First-principles data

α-AlF3 in R-3c, W on Al's site / HSE06 (remark: spin-orbit coupling matters here, and is left out; less sure for a partly filled d or f shell; the host's gap may be too narrow) / (2+/+) level relative to the valence band maximum 3.38 eV / (2+/+) level's depth below the conduction band minimum 7.16 eV / (+/0) level relative to the valence band maximum 5.57 eV / (+/0) level's depth below the conduction band minimum 4.96 eV / (0/2−) level relative to the valence band maximum 9.88 eV / (0/2−) level's depth below the conduction band minimum 0.65 eV
cubic Dy2O3, As atom occupying a Dy lattice site, on the 8a site with 6 O neighbours at a mean 2.28 Å / HSE06 (remark: the host's gap may be too narrow; 4f levels left out) / (2+/0) level relative to the valence band maximum 2.67 eV / (2+/0) level's depth below the conduction band minimum 2.80 eV / (0/2−) level relative to the valence band maximum 4.50 eV / (0/2−) level's depth below the conduction band minimum 0.98 eV
wurtzite BeO in P63mc, B on O's site / HSE06 (remark: the host's gap may be too narrow) / (3+/2+) level relative to the valence band maximum 3.89 eV / (3+/2+) level's depth below the conduction band minimum 5.67 eV / (0/−) level relative to the valence band maximum 5.38 eV / (0/−) level's depth below the conduction band minimum 4.18 eV / (−/2−) level relative to the valence band maximum 6.46 eV / (−/2−) level's depth below the conduction band minimum 3.10 eV
Zr on W's site beside an adatom of H in free-standing monolayer 2H-WS2 / r2SCAN+rVV10 with spin–orbit coupling (remark: the same atoms are lower as another defect; such values missed their lab check) / (0/−) level relative to the valence band maximum 0.53 eV / (0/−) level's depth below the conduction band minimum 1.18 eV / ε(0/-1) − E_vac -5.19 eV
HfO2 in Pca21, C on O's site next to Mg on Hf's site, in its lowest form at each charge / DD-r2SCAN (remark: not checked against measurements) / (2+/+) level relative to the valence band maximum 3.85 eV / pressure derivative of the (+2/+1) level position above the valence-band maximum -15 meV/GPa / d[EC − ε(+2/+1)]/dP 27 meV/GPa
cross-layer V_S–V_S divacancy in free-standing monolayer 1T-HfS2 / HSE06 (remark: a shallow level, mostly set by the cell's size; depends on the cell's size; such values missed their lab check) / (2+/+) level relative to the valence band maximum 1.57 eV / (2+/+) level's depth below the conduction band minimum 0.61 eV / ε(+2/+1) − E_vac -5.49 eV / (+/0) level relative to the valence band maximum 1.91 eV / (+/0) level's depth below the conduction band minimum 0.27 eV / ε(+1/0) − E_vac -5.14 eV
α-quartz SiO2, As–F defect pair (As_Si–F_O), in its lowest form at each charge / r2SCAN (remark: the pair may not be bound; not checked against measurements) / (2+/0) level relative to the valence band maximum 0.89 eV / pressure derivative of the (+2/0) level position above the valence-band maximum 122 meV/GPa / d[EC − ε(+2/0)]/dP -29 meV/GPa
monoclinic ZrO2 in P2_1/c, Rh atom occupying a Zr lattice site, net spin 1 μB at charge 0 and 0 μB at charge -1 / HSE06 / (0/−) level relative to the valence band maximum 1.81 eV / (0/−) level's depth below the conduction band minimum 3.48 eV
Co interstitial in a-Si2N2O, mean over cells' lowest sites / PBEsol on r2SCAN geometries (remark: not checked against measurements; a learned potential made the glass; the guest binds to a flaw of the glass in some cells; this method may prefer other sites) / (+/0) level relative to the valence band maximum 1.16 eV / (0/−) level relative to the valence band maximum 2.13 eV
4H-SiC, Fe atom occupying a Si lattice site, on the 2b site with 4 C neighbours at a mean 1.89 Å / DD-RSH-CAM (remark: less sure for a partly filled d or f shell; a charge may not be stable; this method missed its lab check) / (−/2−) level relative to the valence band maximum 3.26 eV / (−/2−) level's depth below the conduction band minimum 0.08 eV
Si, Ta interstitial, net spin 2 μB at charge +1 and 1 μB at charge 0 / r2SCAN (remark: the spin is unsure; this method missed its lab check) / (+/0) level relative to the valence band maximum 0.35 eV / (+/0) level's depth below the conduction band minimum 0.42 eV [lab value: Si (Fd-3m): defect level below the conduction band = 0.58 eV (for Ta, donor, probably interstitial), defect level below the conduction band = 0.58 eV (for Ta, donor, interstitial)]
substrate-free 1L 2H-WTe2 containing an intralayer W interstitial / HSE06 (remark: the defect holds the carrier little better than the perfect sheet does; such values missed their lab check) / (−/2−) level relative to the valence band maximum 1.89 eV / (−/2−) level's depth below the conduction band minimum -0.36 eV / ε(-1/-2) − E_vac -3.11 eV
alpha-Al2O3 in R-3c, Rh atom occupying an Al lattice site, in its lowest form at each charge / r2SCAN (remark: not checked against measurements) / (0/−) level relative to the valence band maximum 4.66 eV / pressure derivative of the (0/-1) level position above the valence-band maximum 24 meV/GPa / d[EC − ε(0/-1)]/dP 26 meV/GPa
alpha-GeSe, Na atom occupying a Ge lattice site / HSE06 + a hydrogenic model with r2SCAN's band mass (remark: not checked against measurements) / (0/−) level relative to the valence band maximum 0.04 eV / (0/−) level's depth below the conduction band minimum 1.31 eV
silicon atom replacing molybdenum in a free-standing 2H-MoSe2 monolayer / rev-vdW-DF2 (remark: such values missed their lab check) / (+/0) level relative to the valence band maximum -0.06 eV / (+/0) level's depth below the conduction band minimum 1.55 eV / ε(+1/0) − E_vac -5.59 eV / (0/−) level relative to the valence band maximum 0.83 eV / (0/−) level's depth below the conduction band minimum 0.67 eV / ε(0/-1) − E_vac -4.71 eV
lone S adatom on free-standing phosphorene-like (puckered) monolayer GeS / rev-vdW-DF2 (remark: the same atoms are lower as another defect; such values missed their lab check) / (−/2−) level relative to the valence band maximum 1.80 eV / (−/2−) level's depth below the conduction band minimum -0.15 eV / ε(-1/-2) − E_vac -3.35 eV
MgO, Li–vacancy defect pair (Li_Mg–V_Mg), in its lowest form at each charge / HSEsol (remark: not checked against measurements) / (0/−) level relative to the valence band maximum 1.41 eV / pressure derivative of the (0/-1) level position above the valence-band maximum -13 meV/GPa / d[EC − ε(0/-1)]/dP 77 meV/GPa
3R-MoS2, Y atom occupying a Mo lattice site / DD-RSH-CAM (remark: a charge may not be stable; this method missed its lab check) / (2−/3−) level relative to the valence band maximum 1.18 eV / (2−/3−) level's depth below the conduction band minimum 0.21 eV
sellaite (MgF2), Fe atom occupying a Mg lattice site / DD-RSH-CAM (remark: less sure for a partly filled d or f shell; the host's gap may be too wide; this method missed its lab check) / (+/0) level relative to the valence band maximum 7.99 eV / (+/0) level's depth below the conduction band minimum 6.22 eV / (0/−) level relative to the valence band maximum 13.44 eV / (0/−) level's depth below the conduction band minimum 0.77 eV
C_Se substitutional impurity in free-standing monolayer SnSe with a puckered honeycomb lattice / r2SCAN+rVV10 (remark: depends on the cell's size; one charge is never the lowest in HSE06 (negative U); an unsure charge correction; such values missed their lab check) / (2+/+) level relative to the valence band maximum -0.17 eV / (2+/+) level's depth below the conduction band minimum 1.56 eV / ε(+2/+1) − E_vac -4.83 eV
bixbyite In2O3 in Ia-3, Cr on In's site, on the In site with 6 O neighbours at a mean 2.18 Å, net spin 2 μB at charge +1 and 3 μB at charge 0, in a metastable form at charge +1 / DD-r2SCAN / (+/0) level relative to the valence band maximum 1.18 eV / (+/0) level's depth below the conduction band minimum 2.34 eV
vacancy–substitutional complex V_Te–Ta_Mo in a freestanding 2H-MoTe2 sheet / r2SCAN+rVV10 with spin–orbit coupling (remark: such values missed their lab check) / (0/−) level relative to the valence band maximum 0.33 eV / (0/−) level's depth below the conduction band minimum 0.71 eV / ε(0/-1) − E_vac -4.62 eV / (−/2−) level relative to the valence band maximum 1.57 eV / (−/2−) level's depth below the conduction band minimum -0.53 eV / ε(-1/-2) − E_vac -3.38 eV
zinc-blende GeSi in F-43m, Ir on Ge's site / DD-RSH-CAM (remark: spin-orbit coupling matters here, and is left out; less sure for a partly filled d or f shell; not converged with the cell's size) / (+/0) level relative to the valence band maximum 0.31 eV / (+/0) level's depth below the conduction band minimum 0.70 eV / (0/−) level relative to the valence band maximum 0.69 eV / (0/−) level's depth below the conduction band minimum 0.32 eV
AlN, Ti–H defect pair (Ti_Al–H_i), in its lowest form at each charge / HSE06 (remark: the pair may not be bound; not checked against measurements) / (2+/0) level relative to the valence band maximum 2.26 eV / pressure derivative of the (+2/0) level position above the valence-band maximum -1 meV/GPa / d[EC − ε(+2/0)]/dP 45 meV/GPa
cubic SrTiO3 in Pm-3m, Cl on O's site / r2SCAN with HSE06 band edges + a hydrogenic model with r2SCAN's band mass (remark: the host's gap is unsure; this method missed its lab check) / (+/0) level relative to the valence band maximum 3.33 eV / (+/0) level's depth below the conduction band minimum 0.00 eV
Al7ScN8 in Cm, Ni atom occupying an Al lattice site, an ordered alloy, on the 2a site with 4 N neighbours at a mean 1.91 Å / r2SCAN with HSE06 band edges (remark: less sure for a partly filled d or f shell; the host's gap may be too narrow; this method missed its lab check) / (+/0) level relative to the valence band maximum 0.81 eV / (+/0) level's depth below the conduction band minimum 4.54 eV / (0/−) level relative to the valence band maximum 2.48 eV / (0/−) level's depth below the conduction band minimum 2.87 eV / (−/2−) level relative to the valence band maximum 4.46 eV / (−/2−) level's depth below the conduction band minimum 0.89 eV
rutile TiO2, Mo atom occupying a Ti lattice site / r2SCAN with HSE06 band edges (remark: less sure for a partly filled d or f shell; the host's gap is unsure) / (2+/+) level relative to the valence band maximum 2.25 eV / (2+/+) level's depth below the conduction band minimum 1.12 eV
Al7InN8 in Cm, As interstitial, an ordered alloy / r2SCAN with HSE06 band edges (remark: a lower state may be missing; an unsure finite-size correction; the host's gap may be too narrow) / (3+/+) level relative to the valence band maximum 1.55 eV / (3+/+) level's depth below the conduction band minimum 2.98 eV
GeSi3 in P-4m2, Cu atom occupying a Si lattice site, an ordered alloy, on the 2g site with 2 Si + 2 Ge neighbours at a mean 2.38 Å / HSE06 (remark: less sure for a partly filled d or f shell; a charge may not be stable; this method missed its lab check) / (−/2−) level relative to the valence band maximum 0.83 eV / (−/2−) level's depth below the conduction band minimum 0.10 eV
β-Ga2O3 in C2/m, Na interstitial / DD-RSH-CAM + a hydrogenic model with r2SCAN's band mass (remark: a lower state may be missing; the host's gap may be too wide; this method missed its lab check) / (+/0) level relative to the valence band maximum 5.71 eV / (+/0) level's depth below the conduction band minimum 0.03 eV
Ge4Se3S in P-1, Al interstitial, an ordered alloy / r2SCAN+rVV10 with HSE06 band edges (remark: a lower state may be missing) / (3+/+) level relative to the valence band maximum 0.39 eV / (3+/+) level's depth below the conduction band minimum 1.06 eV
Ir interstitial in a-SiO2, mean over cells' lowest sites / r2SCAN+rVV10 on r2SCAN geometries (remark: not checked against measurements; a learned potential made the glass; inside a band) / (3+/2+) level relative to the valence band maximum -0.59 eV